{"compound": "H-decorated interface (7.1 H/nm²) between two (110)-oriented C11b MoSi₂ crystals", "system": "layers listed bottom to top, close-packed directions aligned", "method": "r²SCAN + Landauer transport", "remark": "this method missed its lab check on sharp joins of pure metals; an idealized interface; sensitive to the cell, as the crystal has few channels; a lower structure may exist", "AR [fΩ m²]": 13.7, "average probability of electron reflection [%]": 60.8, "Landauer–Büttiker conductance per unit area [×10¹⁵ S/m²]": 0.04425}
{"compound": "the reaction Al(CH3)ClI* → Al(CH3)I* + Cl* on Al-terminated γ-TiAl(110)", "method": "optB88-vdW//rev-vdW-DF2", "remark": "the same calculation in rev-vdW-DF2 missed its lab check", "intrinsic activation energy of the surface step, from the adsorbed reactant [eV]": 0.20, "transition-state energy referenced to the vapor-phase reactant [eV]": -1.62}
{"compound": "low quartz (silica)", "system": "carbon–carbon defect pair (C_Si–C_O), charge state +2, C1 symmetry", "method": "PBEsol at r²SCAN's lattice", "mean separation of one of the defect's two carbon atoms from 2 neighbouring oxygen atoms [angstrom]": 1.262, "shortest C–O bond length at the defect [angstrom]": 1.257}
{"compound": "Mo(110)-(2×1) with 0.5 ML of O in threefold hollow sites", "system": "N atom (in C3H3N2; bonded to 2 C, and to 2 Mo of the surface) of reacted imidazole (split into C3H3N2 (on Mo) and H (on Mo)), adsorbed at a surface density of 0.89 × 10¹⁴ per cm²", "method": "PBEsol ΔSCF on r²SCAN+rVV10 geometries", "remark": "not checked against measurements; other products may be lower", "core-level N 1s binding-energy shift (relative to N bonded to 2 C in gaseous imidazole, after adding the adsorbate-free surface's work function) [eV]": -0.06}
{"compound": "zinc blende Ge₀.₅Si₀.₅", "system": "nickel-on-germanium substitution (Ni_Ge), ordered host, defect in charge state 0", "method": "PBEsol (partly with r²SCAN force constants) + T-matrix", "remark": "not checked against measurements; rough, as its electronic state depends on the k-points; the real, disordered material conducts heat much less well; the force constants are rough", "phonon-scattering resonance frequency f_res [THz]": 1.3}
{"compound": "chlorinated monoclinic HfO₂(1̄11) surface at a Cl coverage of 9.2 nm⁻²", "system": "ligand transfer Cl* + BBr3 → Br* + BClBr2, which hands Br to a top Hf atom (originally bonded to 4 O and 3 Cl), A = 1.31 nm² per surface cell", "method": "HSE06-D3(BJ)//r²SCAN+rVV10", "remark": "r2SCAN+rVV10 missed its lab check on barriers; a far lower form of the product probably exists; a lower path may exist; includes the strain of a crowded layer", "activation energy of the reverse reaction, measured from the adsorbed products [eV]": 1.50}
{"compound": "vapor-phase conversion of TiBr₄ to Ti(CH₃CH(CH₃)O)Br₃ by protonolysis with CH₃CH(CH₃)OH (byproduct HBr)", "method": "ωB97X-D3(BJ)", "298 K reaction entropy at 1 bar [J/(mol K)]": -5.9, "ΔZPVE from reactants to products [kJ/mol]": -11.5}
{"compound": "displacement of one H₂O from [Cu(H₂O)₆]²⁺(aq) by H₂PO₄⁻(aq) to form [Cu(H₂PO₄)(H₂O)₅]⁺(aq)", "system": "ligand, in any protonation state: phosphate", "method": "r²SCAN-D4/SMD//B3LYP-D4 with no outer waters", "remark": "the same calculation in ωB97M-V/SMD missed its lab check; the method's mean absolute error on like measurements is 8.8 log units", "log10 of the association constant at 25 °C": 7.4}
{"compound": "a random zinc-blende Cd0.5Hg0.5Te alloy", "method": "r2SCAN meta-GGA", "average Bader charge of Hg [e]": 0.19, "average Bader charge of Cd [e]": 0.61, "average Bader charge of Te [e]": -0.40}
{"compound": "Zn/Zr co-substituted wurtzite GaN with cation-site fractions of 16.7% Zn and 16.7% Zr", "system": "zero stress, single Ga₃₂Zn₈Zr₈N₄₈ SQS, homogeneous polarization switching via the nonpolar h-BN-like phase", "method": "HSE06 on r²SCAN+rVV10 geometries", "remark": "not checked against measurements", "energy barrier to polarisation reversal, ΔEb [meV per formula unit]": 279.1}
{"compound": "gaseous C2H6", "system": "name: ethane", "method": "B2GP-PLYP-D3(BJ)//ωB97X-D3(BJ)", "vertical IP [eV]": 12.49, "adiabatic ionization energy [eV]": 11.34}
{"compound": "gas-phase ion-pair formation e⁻ + Rh(hfac)(C2H4) → Rh(hfac)⁻ + C2H4⁺ + e⁻", "system": "hfac: hexafluoroacetylacetonato", "method": "B2GP-PLYP-D3(BJ)//ωB97X-D3(BJ)", "remark": "not checked against measurements", "thermochemical threshold at 0 K [eV]": 10.78}
{"compound": "amorphous 2:1:3 indium-gallium-zinc oxide", "system": "O atom (bonded to 1 In, 1 Ga and 2 Zn; 3.38 Å from the defect) at an O vacancy (charge 0; the missing O was bonded to 2 In and 1 Zn; nearest metals Zn at 1.7 Å, In at 1.9 Å, In at 2.1 Å, In at 3.3 Å and Zn at 3.5 Å)", "method": "r2SCAN meta-GGA", "remark": "not checked against measurements; a learned potential made the glass; it may ionize in a larger cell; with the core hole its sign may differ", "initial-state O 1s core-level shift (CLS) from the mean O binding energy in the defect-free film [eV]": -0.11, "initial-state contribution to the O 1s binding energy shift, referenced to the same atom with no defect present [eV]": -0.05}
{"compound": "adsorbed CCHCHCCHC on Si-terminated C54-TiSi₂(111)", "method": "optB88-vdW//rev-vdW-DF2", "remark": "the same calculation in rev-vdW-DF2 missed its lab check; the surface itself rearranges", "formation energy relative to CH₄(g) and H₂(g) [eV]": 7.45}
{"compound": "the aqueous cleavage of the Si-N bond of Si(OH)3-N(CH3)2 (a cluster model of SiCN) by OH⁻", "system": "3 further explicit waters, etchant at 1 mol/L, associative path", "method": "ωB97M-V/SMD//B3LYP-D4", "remark": "this method missed its lab check; ωB97M-V's Si-N barriers are far below those from measured etch rates", "largest free energy barrier at 25 °C measured from the reactants or any preceding minimum [kJ/mol]": 48.2, "log10(k_Eyring/s⁻¹) per bond at 25 °C with 1 mol/L etchant": 4.3, "log10 k_Eyring (second order, per bond, k in L mol⁻¹ s⁻¹, dilute limit, 25 °C)": 5.6}
{"compound": "proton dissociation step [Co(C₃H₄N₂)(H₂O)₅]^2+ <=> [Co(C₃H₄N₂)(OH)(H₂O)₄]^+ + H^+ in water", "system": "ligand, in any protonation state: pyrazole", "method": "r²SCAN-D4/SMD//B3LYP-D4 with no outer waters and a literature proton hydration energy", "remark": "the same calculation in ωB97M-V/SMD missed its lab check; the method's mean absolute error on like measurements is 4.0 log units", "acidity constant pK_a at 25 °C": 8.7}
{"compound": "gadolinium-doped Hf₀.₅Zr₀.₅O₂ in the polar Pca2_1 phase, Gd on 12.5% of cation sites with compensating V_O on 3.12% of O sites", "system": "(001) epitaxial film, -2% biaxial strain, alloy modeled by one Hf₁₄Zr₁₄Gd₄O₆₂ SQS", "method": "DFT (PBEsol)", "remark": "not checked against measurements", "average low-frequency dielectric constant at constant strain": 24.3, "film k value (static, out-of-plane, fixed strain)": 27.9, "⟨ε∞⟩": 5.19, "clamped static relative permittivity along a (long axis)": 20.9, "static dielectric constant along b at fixed strain": 24.1, "εc at fixed strain (static, polar axis)": 27.9}
{"compound": "reaction AlH(CH₃)₂(g) + Si₂H₆(g) → Al(SiH₃)(CH₃)₂(g) + SiH₄(g)", "method": "CCSD(T)//ωB97X-D3(BJ)", "remark": "not checked against measurements", "ΔH‡ (298 K, singlet path, vs. separated reactants) [kJ/mol]": 70.7}
{"compound": "cubic carbon", "space_group": "Fd3̄m", "system": "substitutional tungsten (W_C)", "method": "DD-RSH-CAM", "highest stable charge state [e]": 2, "lowest stable charge state [e]": -1}
{"compound": "θ-CuAl2", "space_group": "I4/mcm", "system": "S on Cu's site", "method": "DFT (PBEsol)", "remark": "not checked against measurements", "hydrostatic strain-induced shift in formation energy at ΔV/V = -1.5% [meV]": 74, "hydrostatic strain-induced shift in formation energy at ΔV/V = +1.5% [meV]": -77, "ΔEf at -2% biaxial strain in the (001) plane [meV]": 1, "ΔE_form (-1% strain, uniaxial stress ∥ [100], most stable orientation) [meV]": -3, "ΔE_form (+1% strain, uniaxial stress ∥ [100], most stable orientation) [meV]": -10}
{"compound": "CCCC adsorbed on Ru(0001)", "method": "optB88-vdW//rev-vdW-DF2", "remark": "the same calculation in rev-vdW-DF2 missed its lab check", "formation energy relative to CH₄(g) and H₂(g) [eV]": 6.26}
{"compound": "substitutional Cu on the S site in freestanding 2H-WS₂ monolayer", "method": "dielectric-dependent range-separated hybrid r²SCAN", "remark": "such values missed their lab check", "E(+/0) - E_VBM [eV]": 1.10, "E_CBM - E(+/0) [eV]": 1.83, "vacuum-aligned ε(+1/0) [eV]": -5.33, "E(0/-) - E_VBM [eV]": 2.19, "E_CBM - E(0/-) [eV]": 0.74, "vacuum-aligned ε(0/-1) [eV]": -4.24}
{"compound": "an isolated pair of neutral Ar and La atoms", "system": "lowest electronic state found, classical scattering by the repulsive part of the potential, by centre-of-mass energy", "method": "scalar-relativistic CCSD(T)", "remark": "not checked against measurements; less sure, as one determinant describes the pair poorly", "σMT(E = 100 eV) [Å²]": 5.03, "σMT(E = 300 eV) [Å²]": 2.94, "σMT(E = 1000 eV) [Å²]": 1.44, "σMT(E = 3000 eV) [Å²]": 0.705}
{"compound": "gas-phase reaction Si5H12 + H2O → Si(SiH3)3(OH) + SiH4", "method": "r²SCAN-D4//PBE0-D3(BJ)", "remark": "not checked against measurements", "enthalpy of reaction at 298 K [kJ/mol]": -42.5}